F migration by the interstitial mechanism in CuAl2 (I4/mcm) (in the fastest direction, along [001]) was studied in PBEsol + harmonic transition-state theory on rescaled r²SCAN geometries and vibrations (remark: not checked against measurements), where its log10 of the diffusivity in m²/s (100 °C) equals -9.8, its log10 of the diffusivity in m²/s (400 °C) equals -8.2, its log10 of the diffusivity in m²/s (800 °C) equals -7.4, its activation energy of diffusion (Arrhenius slope at 400 °C) equals 0.27 eV and its log10 of the diffusion prefactor D0 in m²/s (400 °C) equals -6.1.

NEt3 adsorbed on Si0.5Ge0.5(100)-(2×1), with one H on each dimer atom (coverage 0.82 per nm², intact) was studied in r²SCAN+rVV10 (remark: one random arrangement of the alloy), where its net Bader charge on the adsorbate equals 0.01 e and its vacuum level shift on adsorption equals -0.31 eV.

gaseous FeH(CO) (name: carbonylhydridoiron) was studied in binary-encounter-Bethe (BEB) theory on Hartree-Fock orbitals with an ωB97M-V threshold (remark: not checked against measurements; Hartree-Fock's electronic state may differ from DFT's), where its electron-impact ionization rate coefficient (Maxwellian electrons, kT = 2 eV) equals 2e-16 m³/s, its electron-impact ionization rate coefficient (Maxwellian electrons, kT = 3 eV) equals 1.4e-15 m³/s, its electron-impact ionization rate coefficient (Maxwellian electrons, kT = 5 eV) equals 8.4e-15 m³/s and its electron-impact ionization rate coefficient (Maxwellian electrons, kT = 10 eV) equals 4.2e-14 m³/s.

Within B2GP-PLYP-D3(BJ)//ωB97X-D3(BJ), the gas-phase ion-pair dissociation e⁻ + SbH2Cl → SbHCl⁺ + H⁻ + e⁻ (remark: not checked against measurements) is found to have a thermochemical threshold energy at 0 K of 10.53 eV.